Computed values

1. Sb2S3 (C2/m, no. 12): PBE+D3(BJ) cell parameter a 6.720 Å, b-axis length 3.879 Å, cell length c 9.334 Å, mass density 4.777 g/cm³, average nearest-neighbor distance 2.704 Å, S–neighbour distance averaged over the 3 closest atoms 2.732 Å [measured: Sb2S3 (Pnma): density = 4.562 g/cm³]
2. Na5LiC6 (Imm2, no. 44): GGA-PBEsol calculated E_g 3.31 eV
3. LiF (Fm-3m): r²SCAN static dielectric constant ε_0 8.3 [measured: static permittivity = 9.27 (NaCl structure)]
4. Sn3SiGe4 (P3m1), Sb substituting for Ge (site 4 of 4), 25% Sb: GGA-PBE cell parameter a 4.444 Å, cell length c 14.11 Å, average distance from the impurity site to the 4 nearest atoms 2.759 Å, change in cell volume per atom 7.986 %
5. MoNi, (101) film, about 11 Å thick ({111} on the underlying cubic axes): GGA-PBEsol work function φ 4.98 eV
6. Mg3SSe2 (P-3m1): LAK (remark: doubtful: it includes the strain energy of another functional's geometry) E_f -1.41 eV/atom
7. WC (P63/mmc, no. 194), (10-10) facet, 7.6 Å film: GGA-PBE average nearest-neighbor distance 2.152 Å, height difference between the highest and lowest nuclei in the film 6.290 Å, minimum interatomic distance 2.111 Å
8. Sn4Si3GeO16 (Imm2, no. 44), neutral tin vacancy (V(Sn)) (site 3 of 4), 24-atom cell: GGA-PBE total spin moment m_s of the cell 3.969 μB, max. atomic spin moment m_s 0.475 μB